Calculations on one Sn adatom on unsupported puckered single-layer SnSe with rev-vdW-DF2 (remark: not checked against measurements) yield a binding energy of the free neutral atom to the sheet (positive if bound) of 1.75 eV.

Calculations on tungsten ad-atom on a single freestanding sheet of 2H-phase WSe2 with r²SCAN+rVV10 (remark: the same atoms are lower as another defect; not checked against measurements) yield a binding energy of the free neutral atom to the sheet (positive if bound) of 1.91 eV.

Calculations on an adatom of Se on the Se face on free-standing monolayer MoSSe (Janus 2H) with HSE06 hybrid DFT (remark: not checked against measurements) yield a binding energy of the free neutral atom to the sheet (positive if bound) of 1.03 eV.

Calculations on selenium ad-atom on a single freestanding sheet of 2H-phase MoSe2 with HSE06 hybrid DFT (remark: not checked against measurements) yield a binding energy of the free neutral atom to the sheet (positive if bound) of 1.05 eV.

Calculations on interstitial Pt inside the layer in free-standing monolayer 1T-PtSe2 with HSE06 hybrid DFT (remark: the same atoms are lower as another defect; not checked against measurements) yield a binding energy of the free neutral atom to the sheet (positive if bound) of 2.09 eV.

Calculations on an adatom of Au on free-standing monolayer 1T-SnSe2 with HSE06 hybrid DFT (remark: not checked against measurements) yield a binding energy of the free neutral atom to the sheet (positive if bound) of 1.88 eV.

With r²SCAN+rVV10, we obtain for O atom adsorbed on the surface of a freestanding 1T-HfSe2 monolayer (remark: the same atoms are lower as another defect; not checked against measurements) a binding energy of the free neutral atom to the sheet (positive if bound) of 3.63 eV.

With r²SCAN+rVV10, we obtain for interstitial O inside the layer in free-standing monolayer 2H-MoS2 (remark: the same atoms are lower as another defect; not checked against measurements) a binding energy of the free neutral atom to the sheet (positive if bound) of 1.78 eV.

With r²SCAN+rVV10, we obtain for interstitial Cu inside the layer of free-standing monolayer InSe (remark: depends on the cell's size; the same atoms are lower as another defect; not checked against measurements) a binding energy of the free neutral atom to the sheet (positive if bound) of 2.15 eV.

Calculations on Ti adatom on a freestanding SnO monolayer with HSE06 hybrid DFT (remark: the same atoms are lower as another defect; not checked against measurements) yield a binding energy of the free neutral atom to the sheet (positive if bound) of 2.55 eV.

Calculations on interstitial S inside the layer in free-standing monolayer WS2 (2H) under 4% biaxial tension with HSE06 hybrid DFT (remark: the same atoms are lower as another defect; not checked against measurements) yield a binding energy of the free neutral atom to the sheet (positive if bound) of -1.97 eV.

With rev-vdW-DF2, we obtain for Cr adatom on free-standing monolayer h-BN (remark: not checked against measurements) a binding energy of the free neutral atom to the sheet (positive if bound) of 0.25 eV.